| Crystal | Symmetry | Case | Functional | Remark | Result |
|---|---|---|---|---|---|
| Al5B2P2As5 | R3m | +3% biaxial strain in the (0001) plane, other dimensions held | GFN1-xTB (tight binding) | - | strain-induced change in total energy 19.25 meV atom⁻¹; average in-plane stress (tensile positive) 5.007 GPa |
| TiVO4 | I-4m2 | +0.75% biaxial strain in the (001) plane | PET-OMat-S (machine-learned potential) | - | strain-induced change in total energy 1.105 meV atom⁻¹; average in-plane stress (tensile positive) 2.018 GPa |
| strontium digallide | P6/mmm | +3% uniaxial strain along [1-100] | PBEsol | doubtful | strain-induced change in total energy 7.616 meV atom⁻¹ |
| dicobalt carbide | Pnnm | -2.25% uniaxial strain along [100] | PET-OMAD-S (machine-learned potential) | - | strain-induced change in total energy 2.619 meV atom⁻¹; σ (uniaxial, tension positive) -4.213 GPa |